## monoclinic HfO$_2$ (space group P2$_1$/c, #14), Ba$_{\mathrm{Hf}}$-S$_{\mathrm{O}}$, charge +4, at a 3-fold site of O, C1 symmetry, local vibrational mode: the highest of 3, mainly a stretch of O-S
r²SCAN results
remark: its lab check passed, but had no case like this
vibrational frequency in the harmonic approximation: 945 cm-1
harmonic LVM frequency with the defect's S as S-34 instead of S-32: 935 cm-1
harmonic frequency ω with an O atom 1.54 Å away from the defect's S labeled as ¹⁸O instead of ¹⁶O: 914 cm-1

## 2H-MoS2 (P63/mmc) with Sb on 6.25% of the S sites (2.3×10²¹ cm⁻³), bulk layered crystal, periodic array of neutral dopants, at the undoped r2SCAN+rVV10 lattice, no spin-orbit coupling
HSE06 on r2SCAN+rVV10 geometries results
remark: not checked against measurements
calculated band gap E$_g$ of the undoped host: 1.489 eV

## surface reaction SiH$_3$OC(CH$_3$)(CHC(CH$_3$)(O))_ads → acac_ads + SiH$_3$_ads on Pt(111), acac: acetylacetonate
harmonic transition-state theory on rev-vdW-DF2 results
remark: this method missed its lab check on barriers; the path may rise further; it probably has a faster way to split; only an estimate, as no saddle converged; further bonds break past the saddle
log10 of the backward rate constant in site⁻¹ s⁻¹ at 300 °C and unit coverages: 8.9
log10 of the fraction of gas-phase collisions with the surface that lead to reaction at 300 °C: 0.0

## clean (111) surface of palladium, Mo atom (in Cl4Mo; bonded to 4 Cl, and to 4 Pd of the surface) of the adsorbed product of the step MoCl5 → MoCl4* + Cl*, coverage 0.95 × 10¹⁴ cm⁻²
RPBE ΔSCF on r2SCAN+rVV10 geometries results
remark: not checked against measurements; may be in another magnetic state; the product may have lower forms; less sure for a transition metal in a compound
vacuum-referenced Mo 3d5/2 binding-energy shift from Mo bonded to 6 C in gas-phase molybdenum hexacarbonyl (using the adsorbate-free surface's work function): -1.09 eV

## a-GaZnO (Ga:Zn = 2:1), Zn atom (bonded to 4 O; 3.17 Å from the defect) at an O vacancy with two H 3.4 and 5.8 Å away (charge +2; as one H on metal and a hydroxyl; the missing O was bonded to 2 Ga and 1 Zn; the metals nearest to the vacant site are Ga at 1.7 Å, Ga at 2.0 Å, Zn at 2.2 Å, Ga at 3.3 Å and Zn at 3.4 Å)
r²SCAN results
remark: such values missed their lab check; a learned potential made the glass; includes a lasting rearrangement of the glass; the sign means little, as η is near 1
⁶⁷Zn quadrupole coupling constant (C_Q): -29.5 MHz
quadrupolar asymmetry: 0.91

## otherwise clean Si(111)-2×2 with adatoms, band of the bend of GeH bonded to three Si (2 modes per cell) at the reacting site before the step Cl* + H* → HCl(g) (at an adatom and the nearest rest atom (Si-Cl and Ge-H)), 1.5 nm² cell
PBEsol results
remark: not checked against measurements; rough, from few k-points
total in-plane IR intensity per cell (both components added): 570 km/mol

## hexagonal GeO$_2$, Si$_{\mathrm{Ge}}$, charge 0, C2 symmetry, local vibrational mode: the 9th highest of 10, in a phonon gap
r²SCAN results
fractional contribution to the mode's kinetic energy from the larger contributor of 2 oxygen atoms 1.63 Å from the defect's silicon: 0.22
kinetic energy distribution (KED) fraction for the more weakly contributing of 2 O atoms located 1.63 Å from the defect Si: 0.22
fractional contribution to the mode's kinetic energy from the larger contributor of 2 oxygen atoms 1.62 Å from the defect's silicon: 0.17
kinetic energy distribution (KED) fraction for the more weakly contributing of 2 O atoms located 1.62 Å from the defect Si: 0.14
fraction of the mode's kinetic energy localized on the defect's Si atom: 0.10

## a-GaZnO (Ga:Zn = 1:1), O atom (bonded to 1 Ga and 3 Zn; to 1 Ga and 2 Zn without the defect; 3.02 Å from the defect) at interstitial H (charge -1; as H on metal; nearest metals Zn at 1.7 Å, Zn at 1.7 Å, Zn at 2.8 Å, Zn at 3.1 Å and Ga at 3.2 Å)
HSE06 on r2SCAN geometries results
remark: such values missed their lab check; a learned potential made the glass; usually not the lowest form at this charge; the sign means little, as η is near 1
¹⁷O quadrupole coupling constant (C_Q): -3.15 MHz

## HfC (space group Fm-3m, #225), F$_{\mathrm{i}}$, F pushes one C aside and takes its lattice position, HF/H$_2$ atmosphere at 1 bar of each gas, barring compound formation
r²SCAN results
remark: not checked against measurements
log10 of the fluorine solubility (atoms per host atom) at 100 °C: -42.7
log10 of the fluorine solubility (atoms per host atom) at 400 °C: -25.2
log10 of the fluorine solubility (atoms per host atom) at 800 °C: -17.0

## amorphous In-Ga-Zn oxide (In:Ga:Zn = 3:2:1), O atom (bonded to 2 In and 2 Zn; to 3 In and 2 Zn without the defect; 2.54 Å from the defect) at an O vacancy holding one H (charge +1; as H on metal; the missing O was bonded to 1 In, 1 Ga and 1 Zn; nearest metals Ga at 1.8 Å, Zn at 1.9 Å, In at 2.3 Å, Ga at 3.2 Å and Ga at 3.5 Å)
LAK on r2SCAN geometries results
remark: such values missed their lab check; a learned potential made the glass
¹⁷O quadrupole coupling constant (C_Q): -1.52 MHz

## splitting of surface-bound SiH$_2$Cl$_2$ into adsorbed SiHCl$_2$ and one hydrogen adatom on the silicon-terminated (112) face of tetragonal WSi$_2$ precovered with 14.5 oxygen atoms per square nanometer, 1.24 nm² surface supercell
harmonic transition-state theory on r2SCAN+rVV10//rev-vdW-DF2 results
remark: the same calculation in rev-vdW-DF2 missed its lab check on clean surfaces' barriers; the surface itself rearranges; it may split as it lands; the layer has a lower arrangement that the search missed; the barrier may be too high, as the path starts above the reactants' lowest state; the layer rearranges into a higher form than its reference, and a lower one may exist; may include a further rebuilding of the surface
base-10 logarithm of the forward reaction rate constant in s⁻¹ at 200 °C: -16.8
base-10 logarithm of the forward reaction rate constant in s⁻¹ at 300 °C: -11.7
base-10 logarithm of the forward reaction rate constant in s⁻¹ at 400 °C: -8.1

## bare Cu(100), Sn atom (in C6H18N3Sn; bonded to 3 N, and to 2 Cu of the surface) of reacted Sn(NMe2)4 (split into C6H18N3Sn (on Cu) and C2H6N (on Cu)), coverage 0.99 per nm²
r2SCAN on r2SCAN+rVV10 geometries results
remark: other products may be lower
ground-state QTAIM charge of Sn: 1.41 e
Bader atomic charge q(Sn) in the core-hole final state, hole charge counted: 1.49 e
ΔN$_{Bader}$ of the adsorbate (core-hole state minus ground state, overestimates charge transfer): 0.84

## amorphous GaF$_3$ model, reaction Ga(PMe3)* + PMe3(g) → Ga(PMe3)2* at a top Ga atom (originally bonded to 5 F), surface unit cell of 1.39 nm²
HSE06-D3(BJ)//r2SCAN+rVV10 results
remark: not checked against measurements; a state may be metastable; one site of one small amorphous model
energy of reaction for ligand uptake: -1.71 eV

## Ir(111), with a quarter layer of O in fcc hollows (2×2), Co atom (bonded to H, 5 C and Co) of intact adsorbed dicobalt hexacarbonyl tert-butylacetylene, coverage 0.98 per nm²
r2SCAN ΔSCF on r2SCAN+rVV10 geometries results
remark: not checked against measurements; at best metastable, as a reacted form is lower; less sure for a transition metal in a compound
core-level Co 2p3/2 binding-energy shift (relative to Co bonded to 5 C and Co in gaseous CCTBA, after adding the adsorbate-free surface's work function): -1.32 eV
initial-state part of the Co 2p3/2 shift (relative to Co bonded to 5 C and Co in gaseous CCTBA, after adding the adsorbate-free surface's work function): 0.87 eV

## zinc-blende AlAs (space group F-43m), Be on Al's site next to O on As's site, charge 0, C3v symmetry, local vibrational mode: the 2nd highest of 7, 2-fold degenerate
PBEsol at r2SCAN's lattice results
harmonic vibrational frequency (64-site supercell, single k-point): 468 cm-1

## a-GaZnO (Ga:Zn = 1:2), O atom (bonded to 1 Ga and 3 Zn; 3.09 Å from the defect) at an O vacancy holding one H (charge +1; as H on metal; the missing O was bonded to 4 Zn; nearest metals Zn at 1.7 Å, Zn at 1.9 Å, Zn at 2.1 Å, Zn at 2.4 Å and Zn at 3.4 Å)
LAK on r2SCAN geometries results
remark: such values missed their lab check; a learned potential made the glass
¹⁷O quadrupole coupling constant (C_Q): 2.08 MHz